Calculated properties

HSE06@PBE gives the (110) surface of cubic BN (d_slab = 9.0 Å) an EA of 3.79 eV. Measurements on BN (cubic, F-43m) find an electron affinity of -0.3 eV.

B3LYP gives Bi replacing Mo (Bi_Mo) (next to 6 Se) in W2Mo2Se7Te [P3m1] (on 1 of 6 sublattice sites) (remark: doubtful) a net spin magnetisation per cell of 0.000 μB and a largest single-site spin moment (m_max) of 0.000 μB.

PBEsol predicts that In replacing Sn (In_Sn) in Ti2Sn [P63/mmc] (x_In = 25%) has an electronic density of states near the Fermi level (within about 0.4 eV) of 0.942 states/eV per atom.

r2SCAN gives the (110) surface of cubic BAs [F-43m] (5.1 Å film) an electron work function of 5.70 eV.

LDA gives Sc2Ge2Se3S2 [P-3m1] a V/N of 20.8 Å³/atom.

PBE predicts that the (001) surface of LiInO2 [I41/amd] (d_slab = 7.1 Å) has an ionization energy of 5.30 eV.

PBEsol gives SrAs [P-62m] a ΔH_f of -1.07 eV/atom.

vdW-DF-C09 predicts that the (001) surface of rutile HfO2 (d_slab = 9.7 Å) (remark: doubtful: it includes the strain energy of another functional's geometry) has a surface formation energy of 2.06 J/m2.